Computed values

When H2O adsorbed on a full inhibitor layer of butylamine (bound by BuNH2 + OH* → C4H10N* + H2O; 4.2 per nm²) on amorphous HfO2 with 6.7 OH per 100 Å² of surface (surface cell area 1.19 nm²) is calculated with r2SCAN+rVV10 (remark: one patch of a glass that a learned potential made), the Δμ per cell on adsorption (positive for positive end outward) is -0.06 e Å, the shift in the adsorption energy due to zero-point vibrations is 0.09 eV and the adsorption entropy ΔS_ads at 250 °C and 1 bar, harmonic approximation is -162 J/(mol K).

We ran DFT-r2SCAN on B on Si's site next to a vacancy of O in alpha-quartz SiO2 (P3221) (in its lowest form at each charge) (remark: the pair may not be bound; not checked against measurements) and found that its algebraically smallest eigenvalue of Pij, the elastic dipole tensor, in the -1 charge state with EF at the valence-band edge (positive if the crystal expands) is -13.2 eV, its P2 (principal elastic dipole components ordered P1 ≤ P2 ≤ P3, positive = expansive), q = -1, EF = E_VBM is -2.7 eV and its largest principal value of the elastic dipole tensor in charge state -1 with the Fermi level at the VBM (positive for lattice expansion) is 0.3 eV.

When CO* on N/Ti-terminated TiN(100) is calculated with detailed balance with unit sticking on rev-vdW-DF2 (remark: this method missed its lab check on binding energies), the log10 k_des (s⁻¹) at 200 °C is 6.9, the log10 k_des (s⁻¹) at 300 °C is 8.3 and the log10 k_des (s⁻¹) at 400 °C is 9.3.

We ran ωB97X-D3(BJ) on the vapor-phase conversion of Ga(CH3)3 and AlI3 into Ga(CH3)2I and Al(CH3)I2 by exchange of ligands and found that its length of the newly formed Ga–I bond in the first product is 2.49 angstrom, its Mayer bond order of the new Ga-I bond in the first product is 1.03, its charge on Ga in the first product from Hirshfeld population analysis is 0.47 e, its newly formed Al–C bond distance in product 2 is 1.93 angstrom, its Al-C Mayer BO (bond formed, product 2) is 1.14 and its Al Hirshfeld charge (product 2) is 0.44 e.

When P on Al's site in alpha-Al2O3 (R-3c) (neutral, 1e20 defects/cm³, averaged over directions) is calculated with PBEsol (partly with r2SCAN force constants) + T-matrix and Boltzmann transport (remark: the same calculation in r2SCAN missed its lab check), the loss of lattice thermal conductivity (LTC) at 300 K is 21 % and the increase in thermal resistivity at 300 K is 7.2 m K/kW.

When a N_i center in InP is calculated with DD-RSH-CAM (remark: a lower state may be missing; this method missed its lab check), the (0/+1) thermodynamic transition level above the valence band edge is 0.58 eV and the donor ionization energy (0/+1) is 0.87 eV.

We ran HSE06 ΔSCF on a Si atom (bonded to 4 C at 1.70 to 1.89 Å; bonded to the added C; 5.0 Å into the 4H-SiC from the interface) at interstitial C (charge -2; 6.5 Å into the 4H-SiC from the interface) in a stack of SiO2/4H-SiC(11-20) interface (remark: atoms' shifts narrowly missed their lab check; one small model of the interface; the frozen core made Si's shifts 12% too large in test molecules) and found that its change in the same atom's Si 2p binding energy on introducing the defect is -2.11 eV.

When the stepwise complex formation equilibrium [RuF4(H2O)2] + F⁻ ⇌ [RuF5(H2O)]⁻ + H2O in aqueous medium is calculated with r2SCAN-D4/SMD//B3LYP-D4 with no outer waters (remark: the same calculation in ωB97M-V/SMD missed its lab check; the method's mean absolute error on like measurements is 8.8 log units), the decadic logarithm of the complexation constant at 25 °C is 17.4.

When a C_Mo center in molybdenite (MoS2) (P63/mmc) is calculated with DFT-HSE06, the PL band width W(300 K) for electron capture by the 0 state is 0.16 eV.

We ran HSE06-D3(BJ)//r2SCAN+rVV10 on the reaction Ba(CH3)* + F* → Ba vacancy + BaF(CH3)(g) at a top Ba atom (originally bonded to 7 F) on BaF2(111) surface (1.48 nm² supercell) (remark: not checked against measurements) and found that its energy cost of releasing the etch product from the surface into the gas phase is 5.63 eV.

When a Ge dangling bond (backed by two Ge and one O) with P in place of the Ge near the interface of HfO2 on Ge(001) (0.3 Å inside the Ge from interface 2, where its bottom (001) surface meets HfO2) is calculated with DFT-r2SCAN (remark: one site in one model; not checked against measurements), the passivation reaction energy (negative if exothermic) exchanging atoms with black P and Ge (Fermi level at mid-gap of Ge) is 0.04 eV.

When GeCl2⁻ formation through loss of neutral C2H4 in DEA to gaseous GeCl2(C2H4) is calculated with B2GP-PLYP-D3(BJ)//ωB97X-D3(BJ) (remark: not checked against measurements), the thermochemical onset at 0 K is -1.13 eV.

When an O vacancy in amorphous In2O3 (180-atom sample no. 2) is calculated with HISS + transition-state theory with r2SCAN prefactors (remark: a learned potential made the glass; not checked against measurements; corrected for the glass's own relaxation), the log₁₀(D / cm² s⁻¹) in charge state +2 at 100 °C is -15.0, the log₁₀(D / cm² s⁻¹) in charge state +2 at 200 °C is -12.1, the log₁₀(D / cm² s⁻¹) in charge state +2 at 300 °C is -10.3 and the log₁₀(D / cm² s⁻¹) in charge state +2 at 400 °C is -9.0.

We ran ωB97M-V//ωB97X-D3(BJ) on gaseous SiMe(NH2) (name: amido(methyl)silicon) and found that its positive-ion energy change on relaxing from the neutral's geometry is -0.42 eV.

When Cr on Si's site in β-Si3N4 (P63/m) (net spin 2 μB at charge 0 and 3 μB at charge -1) is calculated with DFT-HSE06, the acceptor ionization energy (-1/0) is 2.55 eV and the (-1/0) thermodynamic transition level below the conduction band edge is 3.22 eV.

We ran ωB97M-V//r2SCAN+rVV10 on the reaction ZrCl2* + F* + HCl(g) → ZrCl3* + HF(g) at a top Zr atom (originally bonded to already come out onto the surface, 6.4 Å from its site, and has 6 F) on fluorinated monoclinic ZrO2(-111), with 18.0 F per nm² (in a rebuilt form of the surface, 1.33 nm² cell) (remark: not checked against measurements; the surface has many rebuilt forms, and lower ones may exist; the surface is metastable, as it has a lower form) and found that its reaction energy for uptake of the ligand is 0.26 eV.

We ran rev-vdW-DF2 on the transition state for diffusion of H into the Si-terminated NiSi2(111) surface (2.0 H atoms/nm², between its most stable site on the surface and that up to 2.58 Å deep) and found that its maximal displacement magnitude among host atoms is 0.13 angstrom and its energy penalty for host lattice deformation is 0.14 eV.

When the gas-phase reaction SbH2(SH) → SbH2 + SH is calculated with a collision-limit estimate on r2SCAN-D4//PBE0-D3(BJ) (remark: not checked against measurements), the log10(k∞,max/s⁻¹) at 200 °C is -9.8, the log10(k∞,max/s⁻¹) at 300 °C is -5.2 and the log10(k∞,max/s⁻¹) at 400 °C is -1.9.

We ran r2SCAN+rVV10 on a surface Co atom (bonded to 9 Co, and to 2 C of the adsorbate; 0.1 Å above the adsorbate-free surface's top heavy atom) beside intact adsorbed aniline on pristine cobalt (0001) substrate (1.19 nm⁻² coverage) and found that its min. Co-Co bond distance is 2.43 angstrom, its longest Co–Co bond length is 2.59 angstrom, its shortest Co–C bond length to the adsorbate is 2.04 angstrom and its distance from Co to its farthest bonded C neighbour in the adsorbate is 2.39 angstrom.

We ran binary-encounter-Bethe (BEB) theory on Hartree-Fock orbitals with an ωB97M-V threshold on gaseous PI3 (name: phosphorus triiodide) (remark: not checked against measurements) and found that its total electron-impact ionization cross section at the peak is 18.8 Å² and its energy of the electron-impact ionisation cross-section maximum is 54 eV.

We ran ωB97M-V/SMD//B3LYP-D4 on the first transition state in the aqueous cleavage of the Ge-H bond of GeH(SiH3)F-H (a cluster model of SiGe) by HF (3 further explicit waters, etchant at 1 mol/L, associative path; at this point: Ge-F forms and 2 H transfers) and found that its WBI of the Ge–H bond to the leaving group is 0.94, its IAO charge on the central Ge atom is 0.72 e, its q_IAO(leaving H) is -0.11 e and its Wiberg bond order of the Ge–F bond being formed is 0.21.

When gaseous TaO(OH)2⁺ (singlet, cation of: dihydroxooxotantalum) is calculated with ωB97X-D3(BJ), the charge on the Ta atom from Hirshfeld population analysis (HPA) is 1.32 e, the Hirshfeld net atomic charge of the lone O substituent at the central Ta is -0.29 e and the net charge of each hydroxo group from Hirshfeld population analysis is -0.02 e.

We ran r2SCAN+rVV10 on the reaction Hf(NMe2)4 → Hf(NMe2)3* + NMe2* (Hf(NMe2)4 = tetrakis(dimethylamido)hafnium) at a full inhibitor layer of ethanol (bound by EtOH → C2H5O* + ½ H2; 5.7 per nm²), less one molecule per cell, on clean (0001) surface of ruthenium (surface cell area 1.57 nm²) (remark: not checked against measurements; an unconfirmed saddle; the inhibitors move aside, over an unknown barrier) and found that its transition-state energy referenced to the reactants at infinite separation is 0.51 eV, its activation barrier from the adsorbed state is 1.08 eV and its ΔETS, inhibited minus uninhibited surface, each at its best site is 3.70 eV.

We ran DFT-r2SCAN on a Ga atom (neighbours O at 1.85, 1.85, 1.90 and 1.90 Å; nearest metal Zn at 2.87 Å; 2.46 Å from the defect) at interstitial H (charge +1; as a hydroxyl; nearest metals Zn at 2.3 Å, Zn at 2.4 Å, Ga at 2.5 Å, Ga at 2.8 Å and In at 3.2 Å) in amorphous InGaZnO4 (cooled at 270 K/ps) (remark: such values missed their lab check; a learned potential made the glass; the sign means little, as η is near 1) and found that its ⁷¹Ga QCC (C_Q) is -6.8 MHz and its ηQ is 0.97.

When the reaction ScCp3(g) + 6 [AlH(CH3)2]2(g) → Al3Sc(s) + 3 AlCp(g) + 6 Al(CH3)3(g) + 3 H2(g) + 6 CH4(g) is calculated with optB88-vdW//rev-vdW-DF2 (remark: this method missed its lab check, putting depositions too far uphill), the reaction energy (electronic) is 4.35 eV, the ΔrG at 200 °C, pi = 1 bar for every gas is -2.64 eV, the ΔrG at 300 °C, pi = 1 bar for every gas is -4.07 eV and the ΔrG at 400 °C, pi = 1 bar for every gas is -5.47 eV.

When the As_C-V_C associate in cubic C (Fd-3m) (charge 0, spin 1/2, about C2h symmetry, nucleus: C with 4 C at 1.52 to 1.56 Å, 1.52 Å from the atom with the most spin, mean of 4 alike) is calculated with DFT-HSE06, the ¹³C Fermi contact term a is -6.16 MHz, the b(¹³C) (where A∥ = a + 2b) is 1.89 MHz, the ∫(ρ↑ − ρ↓) dV over the atom's Voronoi cell is 0.008 electrons, the integrated s spin density inside the atomic PAW sphere is -0.001 electrons and the local p-channel spin population (PAW-sphere projection) is 0.005 electrons.

We ran DFT-HSE06 on F occupying the oxygen site in amorphous 4:2:3 In-Ga-Zn oxide (O site originally coordinated by three Zn (1.92, 1.99, 2.00 Å) and one In (2.17 Å), EF at the CBM, referenced to ½F2 and ½O2) (remark: a learned potential made the glass; not checked against measurements; one site in one model) and found that its formation energy of the defect in the +1 charge state is -1.02 eV.

We ran transition-state theory on optB88-vdW//r2SCAN+rVV10 on aniline adsorbed on amorphous Ta2O5 with 4.7 OH per 100 Å² of surface (surface cell area 1.27 nm²) (remark: not checked against measurements; one patch of a glass that a learned potential made; the slab has a lower form) and found that its Arrhenius desorption activation energy of the intact molecule at 250 °C is 1.45 eV, its base-10 logarithm of the rate constant for desorption of the intact molecule in s⁻¹ at 150 °C is 0.7, its base-10 logarithm of the rate constant for desorption of the intact molecule in s⁻¹ at 250 °C is 4.0, its base-10 logarithm of the rate constant for desorption of the intact molecule in s⁻¹ at 350 °C is 6.3 and its base-10 logarithm of the rate constant for desorption of the intact molecule in s⁻¹ at 450 °C is 7.9.

We ran scalar-relativistic r2SCAN on an isolated pair of neutral W and Ir atoms (lowest electronic state found, spin-unrestricted) and found that its excess of α over β electrons at an interatomic distance of 0.45 Å is 3, its excess of α over β electrons at an interatomic distance of 0.5 Å is 1, its excess of α over β electrons at an interatomic distance of 0.6 Å is 1, its excess of α over β electrons at an interatomic distance of 0.7 Å is 3, its excess of α over β electrons at an interatomic distance of 0.8 Å is 3 and its excess of α over β electrons at an interatomic distance of 0.9 Å is 3.

We ran PBE0-D3(BJ) on the gas-phase reaction PHMe2 → PMe2 + H and found that its P-H bond length to the leaving ligand in the reactant is 1.421 angstrom, its Wiberg-Mayer bond order to the leaving group (total) is 0.96, its inverse compliance constant of the breaking bond is 324 N/m, its q_Bader(LG), reactant (LG = leaving group) is -0.54 e and its bond snapping energy (electronic, unrelaxed fragments) is 342 kJ mol⁻¹.

We ran r2SCAN molecular dynamics on the N primary knock-on atom (PKA) in Si2N2O (sinoite lattice with c < b < a, 3-fold Si-coordinated site, cell size 200 atoms, temperature 0 K, [0.34 0.45 -1] knock-on, 51° off the vector to a bonded neighbour, Si atom 1.1 Å ahead with a lateral offset of 1.3 Å, one simulation with 17.2 eV transferred to the struck atom) and found that its potential energy increase ΔU with respect to the ideal lattice after 26.46 fs is 13.09 eV, its potential energy increase ΔU with respect to the ideal lattice after 40.92 fs is 15.00 eV, its potential energy increase ΔU with respect to the ideal lattice after 58.09 fs is 14.37 eV, its potential energy increase ΔU with respect to the ideal lattice after 89.67 fs is 13.61 eV, its potential energy increase ΔU with respect to the ideal lattice after 130.79 fs is 13.35 eV and its potential energy increase ΔU with respect to the ideal lattice after 196.26 fs is 12.84 eV.

When P42/nmc tetragonal Hf0.5Zr0.5O2, Ba on 6.25% of cation sites, compensating O vacancies on 3.12% of O sites (on a (001) polar-phase template at +2% epitaxial strain, in its own energetically favored orientation, one Hf15Zr15Ba2O62 quasirandom configuration) is calculated with r2SCAN+rVV10 (remark: the tetragonal cell is distorted, and is tetragonal only on average), the density is 7.844 g/cm^3 and the effective polar phonon frequency is 251 1/cm.